Relaxed structures from a DFT study of C on O's site next to Nb on Zr's site in ZrO2 (P21/c); at a 4-fold site of O

They can include metastable forms, forms that only their symmetry keeps from distorting, and reference structures, such as a clean host or a free molecule. Many lattices were held, and may come from another functional. Learned potentials proposed many of the starting structures, and made any amorphous part.

A supercell with the defect (1 C, 1 Nb, 47 O and 23 Zr atoms, charge -2, net moment 1 μB), relaxed in r2SCAN:
72
Lattice="-6.0151 5.2249 5.2704 -6.0151 -5.2249 5.2704 3.43 0 10.5114" pbc="T T T"
O -3.511 0.881 3.46
Zr -1.704 -0.225 3.77
Zr -4.668 -2.83 4.178
Zr -4.672 2.388 4.162
O -3.015 -1.691 4.45
O -1.156 1.376 5.117
O -5.793 -1.263 5.403
C -0.535 -1.205 5.385
O -5.775 3.969 5.35
O -3.927 -3.5 6.045
O -3.934 1.759 6.093
Zr -2.128 -2.326 6.338
Zr -2.168 2.828 6.368
Zr -5.098 0.23 6.824
Nb -0.023 0.18 6.753
O -3.409 -0.886 7.106
O -6.661 -3.882 7.77
O -6.714 1.347 7.78
O -1.578 1.346 7.792
O -6.177 3.879 7.93
O -6.218 -1.349 8.025
O -1.056 -1.319 8.064
O -4.331 -4.345 8.682
O -4.376 0.841 8.722
O 0.768 0.842 8.714
O -9.506 0.882 8.702
Zr -7.769 -0.214 9.011
Zr -2.644 -0.213 9.006
Zr 2.511 -0.221 8.96
Zr -5.538 -2.852 9.428
Zr -5.586 2.465 9.448
O -3.819 -1.751 9.729
O -8.973 -1.715 9.721
O -3.751 3.452 9.677
O -7.132 1.241 10.418
O -1.948 1.256 10.418
O -6.618 -1.257 10.649
O -1.497 -1.288 10.669
O -4.802 -3.524 11.32
O -4.742 1.688 11.337
O 0.368 1.727 11.338
Zr -3.097 -2.414 11.629
Zr -3.065 2.842 11.619
Zr -11.109 0.228 12.035
Zr -5.967 0.235 12.048
Zr -0.817 0.205 12.071
O -9.371 -0.856 12.331
O 0.898 -0.902 12.337
O -4.241 4.349 12.34
O -4.256 -0.895 12.361
O -2.399 -3.889 13.031
O -2.405 1.343 13.038
O -7.516 1.359 13.049
O -7.053 -1.347 13.275
O -1.934 -1.346 13.282
O -1.903 3.877 13.256
O -5.21 0.876 13.982
Zr -8.633 -0.225 14.252
Zr -3.489 -0.223 14.266
Zr -6.41 -2.858 14.677
Zr -6.418 2.397 14.688
O -4.675 -1.753 14.968
O -4.677 3.481 14.97
O -2.848 -3.953 15.653
O -7.98 1.258 15.671
O -2.822 1.273 15.665
O -7.472 -1.27 15.904
O -5.65 1.729 16.597
Zr -3.919 -2.398 16.889
Zr -3.911 2.841 16.877
Zr -6.837 0.218 17.311
O -5.109 -0.882 17.595

A supercell with the defect (1 C, 1 Nb, 47 O and 23 Zr atoms, charge -2, net moment 1 μB), relaxed in HSE06:
72
Lattice="-6.0151 5.2249 5.2704 -6.0151 -5.2249 5.2704 3.43 0 10.5114" pbc="T T T"
O -3.5 0.904 3.437
Zr -1.709 -0.231 3.772
Zr -4.665 -2.834 4.18
Zr -4.67 2.386 4.161
O -3.032 -1.671 4.471
O -1.153 1.379 5.11
O -5.806 -1.264 5.414
C -0.551 -1.209 5.383
O -5.788 3.967 5.358
O -3.911 -3.528 6.021
O -3.924 1.741 6.071
Zr -2.132 -2.323 6.335
Zr -2.173 2.826 6.364
Zr -5.094 0.234 6.828
Nb -0.019 0.173 6.757
O -3.419 -0.904 7.125
O -6.647 -3.883 7.765
O -6.7 1.346 7.773
O -1.558 1.351 7.787
O -6.193 3.88 7.936
O -6.232 -1.347 8.037
O -1.071 -1.32 8.073
O -4.317 -4.324 8.664
O -9.492 0.905 8.678
O -4.358 0.865 8.696
O 0.786 0.86 8.694
Zr -7.775 -0.216 9.012
Zr -2.649 -0.212 9.003
Zr 2.51 -0.227 8.957
Zr -5.537 -2.855 9.435
Zr -5.585 2.467 9.454
O -8.989 -1.692 9.742
O -3.76 3.468 9.695
O -3.836 -1.725 9.75
O -7.117 1.241 10.41
O -1.932 1.256 10.409
O -6.636 -1.256 10.659
O -1.512 -1.289 10.678
O -4.793 -3.532 11.301
O -4.728 1.668 11.313
O 0.384 1.704 11.317
Zr -3.104 -2.409 11.629
Zr -3.069 2.844 11.615
Zr -11.101 0.229 12.039
Zr -5.964 0.239 12.049
Zr -0.814 0.209 12.074
O -9.385 -0.879 12.355
O -4.272 -0.914 12.383
O 0.88 -0.926 12.359
O -4.243 4.325 12.359
O -2.386 -3.89 13.019
O -2.394 1.342 13.029
O -7.502 1.357 13.042
O -7.063 -1.345 13.283
O -1.949 -1.344 13.292
O -1.911 3.878 13.263
O -5.195 0.901 13.957
Zr -8.635 -0.228 14.249
Zr -3.494 -0.224 14.268
Zr -6.401 -2.862 14.678
Zr -6.414 2.395 14.689
O -4.688 -1.731 14.992
O -4.691 3.503 14.991
O -2.834 -3.952 15.645
O -7.967 1.259 15.662
O -2.811 1.274 15.656
O -7.485 -1.271 15.912
O -5.634 1.705 16.571
Zr -3.921 -2.396 16.891
Zr -3.916 2.845 16.876
Zr -6.831 0.22 17.309
O -5.123 -0.905 17.618

A supercell with the defect (1 C, 1 Nb, 47 O and 23 Zr atoms, charge -2, net moment 1 μB), relaxed in PBEsol:
72
Lattice="-6.0151 5.2249 5.2704 -6.0151 -5.2249 5.2704 3.43 0 10.5114" pbc="T T T"
O -3.499 0.889 3.453
Zr -1.698 -0.234 3.771
Zr -4.665 -2.836 4.181
Zr -4.676 2.381 4.161
O -3.013 -1.682 4.463
O -1.141 1.366 5.129
O -5.795 -1.262 5.404
C -0.52 -1.202 5.396
O -5.778 3.97 5.353
O -3.92 -3.502 6.043
O -3.926 1.752 6.084
Zr -2.121 -2.32 6.341
Zr -2.166 2.837 6.368
Nb -0.026 0.203 6.746
Zr -5.096 0.236 6.825
O -3.41 -0.891 7.112
O -6.661 -3.88 7.771
O -6.712 1.347 7.777
O -1.582 1.332 7.783
O -6.181 3.88 7.935
O -6.22 -1.349 8.025
O -1.045 -1.314 8.054
O -4.328 -4.343 8.678
O -4.372 0.845 8.718
O 0.764 0.842 8.702
O -9.499 0.888 8.696
Zr -7.765 -0.223 9.011
Zr -2.639 -0.222 9.005
Zr 2.51 -0.222 8.959
Zr -5.537 -2.858 9.424
Zr -5.591 2.453 9.444
O -3.822 -1.754 9.735
O -8.975 -1.713 9.728
O -3.764 3.458 9.687
O -7.13 1.242 10.417
O -1.951 1.258 10.416
O -6.618 -1.26 10.649
O -1.496 -1.285 10.665
O -4.801 -3.536 11.321
O -4.747 1.691 11.339
O 0.374 1.719 11.327
Zr -3.09 -2.407 11.628
Zr -3.071 2.853 11.618
Zr -11.111 0.235 12.036
Zr -5.967 0.238 12.049
Zr -0.818 0.213 12.071
O -9.379 -0.863 12.339
O 0.892 -0.908 12.348
O -4.26 4.364 12.332
O -4.259 -0.898 12.365
O -2.399 -3.887 13.035
O -2.401 1.344 13.037
O -7.512 1.361 13.048
O -7.063 -1.352 13.278
O -1.934 -1.347 13.283
O -1.917 3.877 13.257
O -5.207 0.875 13.978
Zr -8.633 -0.233 14.257
Zr -3.488 -0.23 14.266
Zr -6.416 -2.865 14.677
Zr -6.421 2.39 14.684
O -4.68 -1.752 14.973
O -4.682 3.485 14.971
O -2.844 -3.953 15.652
O -7.976 1.258 15.67
O -2.818 1.271 15.663
O -7.475 -1.269 15.905
O -5.646 1.726 16.589
Zr -3.919 -2.39 16.887
Zr -3.912 2.848 16.875
Zr -6.842 0.227 17.311
O -5.118 -0.89 17.604

A supercell with the defect (1 C, 1 Nb, 47 O and 23 Zr atoms, charge -2, net moment 1 μB), relaxed in RPBE:
72
Lattice="-6.0151 5.2249 5.2704 -6.0151 -5.2249 5.2704 3.43 0 10.5114" pbc="T T T"
O -3.524 0.853 3.489
Zr -1.694 -0.23 3.771
Zr -4.67 -2.834 4.179
Zr -4.675 2.382 4.161
O -2.99 -1.719 4.421
O -1.159 1.363 5.129
O -5.761 3.973 5.344
O -5.779 -1.259 5.397
C -0.519 -1.203 5.386
O -3.944 -3.467 6.074
O -3.949 1.785 6.119
Zr -2.12 -2.322 6.339
Zr -2.167 2.832 6.368
Nb -0.029 0.189 6.747
Zr -5.102 0.234 6.827
O -3.394 -0.862 7.08
O -6.674 -3.877 7.777
O -1.596 1.341 7.792
O -6.729 1.354 7.787
O -6.162 3.878 7.929
O -6.206 -1.351 8.019
O -1.038 -1.32 8.051
O -4.345 -4.37 8.705
O 0.749 0.814 8.739
O -9.524 0.853 8.731
O -4.396 0.813 8.753
Zr -7.766 -0.217 9.011
Zr -2.641 -0.216 9.006
Zr 2.513 -0.223 8.958
Zr -5.538 -2.854 9.426
Zr -5.593 2.462 9.448
O -3.799 -1.782 9.702
O -8.955 -1.744 9.691
O -3.744 3.432 9.654
O -7.148 1.241 10.426
O -1.963 1.255 10.423
O -6.604 -1.257 10.643
O -1.482 -1.281 10.66
O -4.815 -3.507 11.347
O -4.764 1.717 11.371
O 0.351 1.756 11.365
Zr -3.091 -2.41 11.629
Zr -3.066 2.849 11.617
Zr -11.11 0.234 12.034
Zr -5.97 0.235 12.05
Zr -0.82 0.21 12.072
O -4.24 -0.87 12.334
O 0.917 -0.87 12.307
O -9.353 -0.829 12.302
O -4.237 4.379 12.31
O -2.412 -3.885 13.039
O -2.418 1.347 13.044
O -7.528 1.364 13.055
O -1.896 3.873 13.247
O -7.044 -1.355 13.27
O -1.92 -1.35 13.276
O -5.231 0.842 14.014
Zr -8.63 -0.228 14.253
Zr -3.487 -0.226 14.266
Zr -6.412 -2.862 14.677
Zr -6.421 2.395 14.688
O -4.656 -1.784 14.939
O -4.658 3.45 14.938
O -2.861 -3.958 15.658
O -7.991 1.254 15.677
O -2.834 1.269 15.672
O -7.46 -1.265 15.896
O -5.668 1.76 16.626
Zr -3.915 -2.394 16.888
Zr -3.909 2.845 16.876
Zr -6.84 0.222 17.31
O -5.092 -0.853 17.566
